Calculated properties

Dissolved Ta in WC [P-6m2] (rich limits set by the pure elements or spontaneous vacancies, ignoring other compounds) was studied in optB86b-vdW on r²SCAN geometries (remark: the same calculation in r2SCAN missed its lab check), where its equilibrium activation energy of diffusion by W vacancies, from its most stable site (W-rich) equals 10.25 eV and its equilibrium activation energy of diffusion by W vacancies, from its most stable site (C-rich) equals 9.76 eV.

Scandium impurity atoms dissolved in W2C (ditungsten carbide) [No. 162] (chemical-potential range limited by precipitation of the pure elements or by vacancies forming spontaneously, without other compounds as competing phases) was studied in DFT-r2SCAN (remark: this method missed its lab check), where its equilibrium activation energy of diffusion by W vacancies, from its most stable site (W-rich) equals 4.53 eV and its equilibrium activation energy of diffusion by W vacancies, from its most stable site (C-rich) equals 4.49 eV.